SnHfS2Te2 (P3m1, no. 156), neutral sulfur vacancy (site 1 of 4), 36-atom host supercell by HSE06+D3(BJ) -> DOS within ~0.4 eV of EF 0.323 states/eV per atom
WZr3HfC5 (R3m, no. 160), neutral zirconium vacancy (site 1 of 3), 30-atom host supercell by DFT-PBEsol -> DOS within ~0.4 eV of EF 0.401 states/eV per atom
GaRhLi2 (F-43m, no. 216), neutral rhodium vacancy, 32-atom host supercell by DFT (LDA) -> DOS within ~0.4 eV of EF 0.333 states/eV per atom
ordered Mo0.5W0.5Rh2 (P-1, no. 2) by DFT-HSE06 -> DOS within ~0.4 eV of EF 0.538 states/eV per atom
HgAu3LiHf (Cm, no. 8) by DFT-HSE06 -> DOS within ~0.4 eV of EF 0.296 states/eV per atom
CePd2Al2 (Cmme), Ag substituting for Pd (4-fold site), 1 in 12 by DFT-r2SCAN -> DOS within ~0.4 eV of EF 0.900 states/eV per atom, degree of spin polarisation around EF 22.28 %, cell spin magnetic moment 6.483 μB, largest atomic spin magnetic moment 0.903 μB
La2RhAu3Zn4 (P-4m2), neutral Zn vacancy (site 1 of 3), 30-atom cell by DFT-r2SCAN -> DOS within ~0.4 eV of EF 0.582 states/eV per atom
Sc3NiAu2 (P4/mmm), Pt substituting for Ni, 1 in 4 by optPBE-vdW -> DOS within ~0.4 eV of EF 0.830 states/eV per atom
Ag6GaAl (P4/mmm) by DFT-HSE06 -> DOS within ~0.4 eV of EF 0.255 states/eV per atom
ordered Sn0.125Ge0.875 (R3, no. 146), indium substitutional on germanium (site 1 of 3), 1 out of 28 by DFT (LDA) -> DOS within ~0.4 eV of EF 0.228 states/eV per atom
ordered Sn0.25Ge0.6875Si0.0625 (P3m1, no. 156) by DFT-HSE06 -> DOS within ~0.4 eV of EF 0.078 states/eV per atom
famatinite Cu3SbS4, indium substitutional on copper (site 2 of 2), 1 out of 12 by DFT-r2SCAN -> DOS within ~0.4 eV of EF 0.339 states/eV per atom
YSc3C2S2 (P3m1), neutral C interstitial, 32-atom cell by DFT-PBEsol -> DOS within ~0.4 eV of EF 0.164 states/eV per atom
ordered Hf0.5Zr0.5V2 (F-43m, no. 216), neutral vanadium vacancy, 24-atom host supercell by DFT-HSE06 -> DOS within ~0.4 eV of EF 1.333 states/eV per atom
Ta3Al (Pm-3n), Nb substituting for Ta, 1 in 24 by DFT-PBEsol -> DOS within ~0.4 eV of EF 1.176 states/eV per atom
InCo2Y (Pmma, no. 51), cadmium substitutional on indium, 1 out of 8 by DFT-PBEsol -> DOS within ~0.4 eV of EF 1.161 states/eV per atom, degree of spin polarisation around EF -48.08 %, cell spin magnetic moment 17.89 μB, largest atomic spin magnetic moment 1.414 μB
NbZr3C2N2 (R-3m, no. 166), molybdenum substitutional on niobium, 1 out of 4 by HISS -> DOS within ~0.4 eV of EF 0.251 states/eV per atom
Ta2Ba3O7 (I4/mmm, no. 139) by r²SCAN+SOC -> DOS within ~0.4 eV of EF 0.253 states/eV per atom
Mg9In2Al (P4/mmm), neutral Mg vacancy (site 1 of 4), 48-atom cell by DFT-r2SCAN -> DOS within ~0.4 eV of EF 0.392 states/eV per atom
Sr7Ba2 (P-3m1, no. 164), neutral barium self-interstitial, 36-atom host supercell by optPBE-vdW -> DOS within ~0.4 eV of EF 1.441 states/eV per atom
Rh9Y2Ca (C2/m, no. 12), neutral interstitial carbon atom, 36-atom host supercell by DFT-r2SCAN -> DOS within ~0.4 eV of EF 0.873 states/eV per atom
D88 Ti5Si3, lithium substitutional on titanium (15-fold site), 1 out of 20 by DFT-r2SCAN -> DOS within ~0.4 eV of EF 0.626 states/eV per atom
Al3CuLa2 (P63/mmc, no. 194), neutral aluminum vacancy, 36-atom host supercell by r²SCAN+SOC -> DOS within ~0.4 eV of EF 0.557 states/eV per atom
V2Cu2MgO8 (C2/m, no. 12), niobium substitutional on vanadium, 1 out of 4 by DFT-PBEsol (remark: not the ground state) -> DOS within ~0.4 eV of EF 0.190 states/eV per atom, degree of spin polarisation around EF -54.83 %, cell spin magnetic moment 3.766 μB, largest atomic spin magnetic moment 0.531 μB
Au3O4 (P21/c, no. 14), platinum substitutional on gold (site 2 of 2), 1 out of 12 by DFT-PBEsol -> DOS within ~0.4 eV of EF 0.354 states/eV per atom
Au2Mg4Ca (P42/mnm, no. 136), neutral antisite magnesium on the gold sublattice, 28-atom host supercell by DFT-HSE06 -> DOS within ~0.4 eV of EF 0.353 states/eV per atom
Al3LaSi (I4mm, no. 107), indium substitutional on aluminum (5-fold site), 1 out of 15 by DFT-HSE06 -> DOS within ~0.4 eV of EF 0.353 states/eV per atom
Y2PdGa (P4/mmm), Al substituting for Ga, 1 in 8 by HSE12s -> DOS within ~0.4 eV of EF 0.483 states/eV per atom
W5Ti3 (C2/m, no. 12), neutral antisite tungsten on the titanium sublattice (next to 8 Ti and 6 W), 24-atom host supercell by DFT-PBEsol -> DOS within ~0.4 eV of EF 0.913 states/eV per atom
IrLaSb (P31m, no. 157), neutral antisite antimony on the iridium sublattice (next to 6 La and 3 Sb), 27-atom host supercell by OFR2 -> DOS within ~0.4 eV of EF 0.476 states/eV per atom
6R-TaS2 (R3m) by TM -> DOS within ~0.4 eV of EF 0.514 states/eV per atom
Pd3RhZr8 (P4/mmm, no. 123) by r²SCAN+SOC -> DOS within ~0.4 eV of EF 0.712 states/eV per atom